Simulation summary

[r2SCAN] beryllium zinc telluride (BeZnTe₂) (space group No. 156), (11-20) slab, film 6.2 angstroms in thickness: surface formation energy = 0.31 J/m²
[TPSS] strontium ruthenium hydride (Sr₂RuH₆) (space group No. 225), (110) slab, film 5.3 angstroms in thickness: VBM depth below vacuum = 3.77 eV
[r2SCAN] Sb2Te5, neutral Sb-on-Te antisite (4-fold site) in a sheet, 35-atom cell: CBM depth below vacuum = 5.05 eV
[PBEsol] Hf4Ti2SiGe3 (space group Amm2): volume = 17.3 A^3/atom
[PBEsol] Ta₄Ru₅Zn intermetallic (space group No. 123), (110) slab, film 6.7 angstroms in thickness (remark: doubtful): D(E) averaged from about 0.2 eV below to about 0.2 eV above EF = 0.733 states/eV per atom
[r2SCAN] zirconium titanium arsenide (ZrTiAs₂) (space group No. 186), (11-20) slab, film 9.2 angstroms in thickness: surface formation energy = 1.49 J/m²
[r2SCAN] Ta₄Mo₅ intermetallic (space group No. 139), (110) slab, film 20.3 angstroms in thickness: mean nearest-neighbour distance = 2.724 angstrom, vertical distance between the film's topmost and bottommost nuclei = 18.04 angstrom, shortest interatomic distance = 2.676 angstrom
[PBEsol] rubidium potassium zirconium chloride (RbKZrCl₆) (space group No. 82): E_form = -2.02 eV atom⁻¹
[r2SCAN] HfNb₆Mo₂ intermetallic (space group No. 12), (100) slab, film 9.8 angstroms in thickness: D(E) averaged from about 0.2 eV below to about 0.2 eV above EF = 1.101 states/eV per atom
[HSE06] rhombohedral Al4C3 (space group R-3m): calculated largest spacing between adjacent energy levels near the Fermi level = 2.176 eV, calculated E_LUMO − E_HOMO = 2.176 eV [experimental value: band gap 3.0 eV (approximate value)]
[HSE06] LaAuCu₄ intermetallic (space group No. 216), point defect Ag_Au, 1 in every 4 substituted: energy of substitution = 0.67 eV
[r2SCAN] Ba3Ag8Ga3 (space group P-1), Ca substituting for Ba (17-fold site), 1 in 6: energy of substitution = -0.19 eV
[LC-ωPBE] ZrTiGe2Te2 (space group P4mm), neutral Zr-on-Ti antisite, 24-atom cell (remark: doubtful): calculated largest spacing between adjacent energy levels near the Fermi level = 3.286 eV, calculated E_LUMO − E_HOMO = 3.286 eV
[MACE-MPA-0+D3(BJ) (machine-learned potential)] antifluorite Li₂O, point defect Re_Li, 1 in every 32 substituted: energy of substitution = 7.24 eV
[PBEsol] AgZn₄ intermetallic (space group No. 71), (001) slab, film 6.8 angstroms in thickness: calculated bandgap = 0.00 eV
[PBEsol] Mg₂ZrPb intermetallic (space group No. 123): volume = 21.6 A^3/atom